{"compound": "Y2Rh2Zn3", "space_group": "C2/m", "method": "r²SCAN", "unscreened plasma frequency [eV]": 3.86, "square root of the mean-square Fermi velocity [×10⁵ m/s]": 4.81, "resistivity–mean free path product (ρλ) [×10⁻¹⁶ Ω m²]": 16.6, "minimum plasma frequency [eV]": 3.42, "maximum plasma frequency [eV]": 4.49, "ρ0λ along the best axis [×10⁻¹⁶ Ω m²]": 13.2}
{"compound": "Ag3BSe4", "space_group": "Pmn21", "method": "r²SCAN", "shortest B–Se bond length [Å]": 2.05, "shortest Ag–Se bond length [Å]": 2.57}
{"compound": "MnCoCuGa", "space_group": "F-43m", "method": "r²SCAN", "site-resolved magnetic moment (Mn) [μ_B]": 3.63, "site-resolved magnetic moment (Co) [μ_B]": 1.61, "site-resolved magnetic moment (Cu) [μ_B]": 0.12, "site-resolved magnetic moment (Ga) [μ_B]": -0.04}
{"compound": "Na4AgAt5", "space_group": "R-3m", "method": "r²SCAN+rVV10", "average net Bader charge per Na atom [e]": 0.86, "average net Bader charge per Ag atom [e]": 0.34, "average net Bader charge per At atom [e]": -0.75}
{"compound": "Na2C3O2", "space_group": "C2/c", "method": "r²SCAN", "K/μ": 2.25, "P-wave velocity VP [km s⁻¹]": 5.43, "transverse elastic wave velocity vt [km s⁻¹]": 2.87, "Debye-averaged speed of sound [km s⁻¹]": 3.21, "θD [K]": 403, "minimum lattice thermal conductivity κ_min [W/m·K]": 1.1}
{"compound": "SrCa2Zn2Si2", "space_group": "R-3m", "method": "r²SCAN+rVV10", "Zn 3d electron count per atom (filled states)": 10, "occupied Zn 3d band centre relative to EF [eV]": -7.67, "Si 3p electron count per atom (filled states)": 4.3, "occupied Si 3p band centre relative to EF [eV]": -2.32}
{"compound": "AgCoF5", "space_group": "C2/c", "method": "r²SCAN+U", "band gap pressure coefficient [meV/GPa]": -22.3, "calculated dE_g/d ln V [eV]": 0.74, "calculated direct-gap volume deformation potential aV [eV]": 0.37, "relative change in magnetic moment per unit volumetric strain, (dM/M)/(dV/V)": -0.05, "bulk modulus [GPa]": 33.2}
{"compound": "K2CeSi3O9", "space_group": "P63/m", "method": "HSE06", "calculated energy gap [eV]": 4.1}
{"compound": "SrFePoO6", "space_group": "C2", "method": "r²SCAN+U", "average net Bader charge per Sr atom [e]": 1.71, "average net Bader charge per Fe atom [e]": 1.97, "average net Bader charge per Po atom [e]": 2.98, "average net Bader charge per O atom [e]": -1.11}
{"compound": "TlFeBr3", "space_group": "Pnma", "method": "r²SCAN+U+rVV10", "net magnetization [μB per atom]": 0.0}
{"compound": "CrAs", "space_group": "P63/mmc", "method": "r²SCAN", "unscreened plasma frequency [eV]": 3.02, "square root of the mean-square Fermi velocity [×10⁵ m/s]": 4.33, "resistivity–mean free path product (ρλ) [×10⁻¹⁶ Ω m²]": 31.1, "minimum plasma frequency [eV]": 2.74, "maximum plasma frequency [eV]": 3.52, "ρ0λ along the best axis [×10⁻¹⁶ Ω m²]": 22.4}
{"compound": "ThPS", "space_group": "P4/nmm", "method": "r²SCAN", "bulk modulus [GPa]": 104}
{"compound": "Nb2Se2IBr", "space_group": "Imm2", "method": "r²SCAN+rVV10", "energy above the convex hull [meV per atom]": 6, "cohesive energy (E_coh) [eV atom⁻¹]": 4.65, "mass density [g/cm3]": 6.10, "spin-orbit-corrected formation energy per atom [eV atom⁻¹]": -0.997}
{"compound": "C12H20CoN2O12", "space_group": "P-1", "method": "r²SCAN+U+rVV10 shifted to the HSE06 gap", "direct absorption onset at α = 1 μm⁻¹ [eV]": 3.84, "calculated absorption onset relative to the band gap [eV]": 0.54, "direct absorption onset at α = 10 μm⁻¹ [eV]": 3.90, "α_dir(589 nm) [per μm]": 0.00, "ideal solar cell efficiency for a 0.5 μm thick absorber with direct absorption only [%]": 0.6}
{"compound": "BaNiIrCu", "space_group": "R3m", "method": "r²SCAN", "interband ε2 at 3 eV": 11, "interband ε2 at 5 eV": 4.9}
{"compound": "Ac2CuO4", "space_group": "I4/mmm", "method": "r²SCAN+U", "mean atomic volume [A^3/atom]": 15}
{"compound": "Ca2Zn5Al3", "space_group": "Ibam", "method": "r²SCAN", "mean atomic volume [A^3/atom]": 19}
{"compound": "BaGaF5", "space_group": "P212121", "method": "r²SCAN", "hole effective mass along the a axis [m_0]": 9.6, "hole mass along the b-axis [m_0]": 24}
{"compound": "Tl2CrUCl8", "space_group": "P-1", "method": "r²SCAN+U+rVV10 shifted to the HSE06 gap", "n(589 nm) at 29° from the a axis": 1.85, "principal refractive index at 589 nm (43° from b)": 1.94, "n at 589 nm along the indicatrix axis 9° from the crystallographic c axis": 2.05}
{"compound": "K4MnAs2S8", "space_group": "P2/c", "method": "r²SCAN+rVV10", "EFG Vzz (Mn) [×10²¹ V/m²]": 2.46, "Mn-site field-gradient asymmetry parameter": 0.97, "abs(CQ) for Mn [MHz]": 19.6, "highest-frequency Mn NQR line [MHz]": 5.21}
{"compound": "AgCoS2", "space_group": "R-3m", "method": "r²SCAN", "band gap pressure coefficient [meV/GPa]": -16.7, "calculated dE_g/d ln V [eV]": 1.63, "calculated direct-gap volume deformation potential aV [eV]": -0.13, "bulk modulus [GPa]": 97.4}
{"compound": "SrAg3Mn4O12", "space_group": "Im-3", "method": "r²SCAN+U", "highest-frequency Mn NQR line [MHz]": 1.67, "EFG Vzz (O) [×10²¹ V/m²]": -12.1, "O-site field-gradient asymmetry parameter": 0.15, "abs(CQ) for O [MHz]": 7.46, "highest-frequency O NQR line [MHz]": 2.23}
{"compound": "CaZrO3 (calcium zirconium trioxide)", "space_group": "R3c", "method": "r²SCAN", "K/μ": 2.00, "P-wave velocity VP [km s⁻¹]": 7.60, "transverse elastic wave velocity vt [km s⁻¹]": 4.17, "Debye-averaged speed of sound [km s⁻¹]": 4.64, "θD [K]": 584, "minimum lattice thermal conductivity κ_min [W/m·K]": 1.6}
{"compound": "Tl3Bi2PuS6", "space_group": "C2/m", "method": "r²SCAN+rVV10 shifted to the HSE06 gap", "static refractive index n(0)": 3.00, "ε∞": 9.00, "589 nm refractive index": 3.35, "double refraction at long wavelengths": 0.002, "Δn at 589 nm": 0.017, "direct absorption onset at α = 1 μm⁻¹ [eV]": 2.21}
{"compound": "PdAuTe4", "space_group": "P2/m", "method": "r²SCAN+rVV10", "remark": "metallic, and in good metals electrons carry most of the heat", "K/μ": 1.42, "P-wave velocity VP [km s⁻¹]": 2.99, "transverse elastic wave velocity vt [km s⁻¹]": 1.80, "Debye-averaged speed of sound [km s⁻¹]": 1.99, "θD [K]": 200, "minimum lattice thermal conductivity κ_min [W/m·K]": 0.42}
{"compound": "InGeTe", "space_group": "R-3m", "method": "r²SCAN+rVV10", "shear modulus [GPa]": 18.8, "elastic modulus [GPa]": 46.4, "Poisson's ratio": 0.24, "mass density [g/cm3]": 5.61, "bulk modulus [GPa]": 27.6, "elastic anisotropy index Aᵁ": 0.92}
{"compound": "ScPuSe2", "space_group": "R-3m", "method": "r²SCAN", "net magnetization [μB per atom]": 1.4}
{"compound": "Rb3LaCe2S6", "space_group": "C2/m", "method": "r²SCAN+rVV10", "effective mass of electrons at an angle of 2° to the normal of the ab plane [m_0]": 1.8, "electron effective mass at 2° from the a axis [m_0]": 2.5, "effective mass of electrons along the crystallographic b axis [m_0]": 2.6}
{"compound": "Ba2Au3InAl4", "space_group": "P-4m2", "method": "r²SCAN", "bulk modulus [GPa]": 69}
{"compound": "TiNiRuIr", "space_group": "Pmmm", "method": "r²SCAN", "spectral position of the reflectivity minimum [nm]": 730, "R at the reflectance dip [%]": 61}
{"compound": "NaFeGe2O6 pyroxene", "method": "r²SCAN+U shifted to the HSE06 gap", "static refractive index n(0)": 1.84, "ε∞": 3.37, "589 nm refractive index": 1.88, "double refraction at long wavelengths": 0.061, "Δn at 589 nm": 0.071, "Abbe coefficient": 27}
{"compound": "Cr2TiS4", "space_group": "Cm", "method": "r²SCAN", "me* (DOS) [m_0]": 7.0, "effective density of states for electrons at T = 300 K [per cm³]": 4.6e+20, "separation between the lowest conduction band and the next one of the same spin [eV]": 0.07, "mh* [m_0]": 0.89, "DOS effective mass m*_DOS (holes) [m_0]": 0.90, "300 K effective density of valence-band states NV [per cm³]": 2.1e+19}